Simulation summary

InGaZnO$_{4}$ (amorphous, low density, 5.24 g/cm³), O atom (bonded to 2 In, 1 Ga and 1 Zn; 3.04 Å from the defect) at interstitial H (charge -1; as a hydroxyl; nearest metals Ga at 2.5 Å, In at 2.6 Å, In at 2.9 Å, Ga at 2.9 Å and In at 3.0 Å) by r2SCAN (remark: not checked against measurements; a learned potential made the glass; metals trap two of the electrons, and in HSE06 such forms are almost never as stable as charge +1; includes a lasting rearrangement of the glass; without the cell's charged background, about 0.2 eV higher per unit of positive charge; with the core hole its sign may differ) → initial-state O 1s core-level binding energy shift relative to the O average in the defect-free film -0.12 eV, initial-state contribution to the O 1s binding energy shift, referenced to the same atom with no defect present -0.65 eV
amorphous SiO$_{2}$ with 4.1×10¹⁴ OH/cm², reaction O-H* + RuO4 → O-RuO3(OH)* at a full inhibitor layer of acetic acid (bound by AcOH + OH* → C2H3O2* + H2O; 3.4 per nm²), less one molecule per cell,, in-plane cell area 1.45 nm², pressure of the gas 10 Pa by transition-state theory on optB88-vdW//r²SCAN+rVV10 (remark: not checked against measurements; one patch of a glass that a learned potential made; the slab has a lower form; with estimated vibrations) → log10 of the rate constant from the adsorbed state in s⁻¹ at 250 °C 0.1